Simulation summary

formula; symmetry; case; functional; work function [eV]
Ti2HfCN2; I4/mmm; (110) surface, 8.9 Å film; PBE; 3.0
S₂Se₂SnZr; -; neutral vacant Se site (Va(Se)) in a sheet, 36 atoms per supercell; PBE; 5.6
antifluorite Ir₂P(111); -; 16.1 Å thick film; LDA; 4.7
B2 AlRu(110); -; 8.4 Å thick film; PBEsol; 4.8